DFT results

Li2YRhO4 [P2/m, #10] by GGA-PBEsol -> mean electron effective mass 1.41 m_e
K3SbS2Se2 [Fmm2, #42] by r²SCAN (remark: doubtful) -> mean electron effective mass 0.94 m_e